First-principles data

With one-shot HSE06 on r²SCAN+rVV10 orbitals and geometries, we obtain for a vacuum-separated ZrO2 (111) slab containing 2 cation planes and constructed from the non-centrosymmetric orthorhombic structure (space group Pca2_1) (polar axis [001], substitutions of 2 F for one O, 4 per side per 46 Å², surfaces named by the polarization before relaxation) (remark: not checked against measurements; the film left that phase as it relaxed, and what it became depends on the search; the phase may yet survive in DFT) a slab excess energy over the bulk crystal and isolated HF and H2O at 0 K, divided by the combined area of both faces of -1.070 J m⁻², a ΔE vs. bulk m-phase (P21/c) and free HF and H2O at 0 K of -701.8 meV per cation and a ΔE per O → 2 F exchange vs. the bare slab (HF in, H2O out, negative if favorable) of -1.572 eV.
Calculations on the gas-phase reaction Bi(OEt)3 → Bi(OEt)2 + OEt with a collision-limit estimate on PBE0-D3(BJ) (remark: not checked against measurements) yield a common logarithm of an upper bound on the high-pressure-limit rate constant in s⁻¹ at 200 °C of -8.3, a common logarithm of an upper bound on the high-pressure-limit rate constant in s⁻¹ at 300 °C of -3.4 and a common logarithm of an upper bound on the high-pressure-limit rate constant in s⁻¹ at 400 °C of 0.0.
With r²SCAN+rVV10, we obtain for BF3 on unpassivated C54-TiSi2(001) (not dissociated, surface concentration 0.64E14 cm-2) (remark: the thin slab distorts; the surface is metastable, as it has a lower form) a deformation energy of the surface of 0.29 eV, an adsorbate distortion energy of 2.59 eV, an adsorbate-surface interaction energy relative to the deformed fragments of -4.05 eV, a ΔEc,nl on adsorption (nonlocal dispersion term) of -0.21 eV, a ΔZPE_ads of -0.02 eV and a highest adsorbate harmonic frequency of 1182 cm⁻¹.
Calculations on AlH(CH3)Cl adsorbed on the Al/Sc-terminated Al3Sc(111) surface with detailed balance with unit sticking on r²SCAN+rVV10//rev-vdW-DF2 (remark: the same calculation in rev-vdW-DF2 missed its lab check on binding energies; some starts fell apart, so it may be short-lived) yield a desorption rate constant at 200 °C, log10(k/s⁻¹) of -2.0, a desorption rate constant at 300 °C, log10(k/s⁻¹) of 1.3 and a desorption rate constant at 400 °C, log10(k/s⁻¹) of 3.6.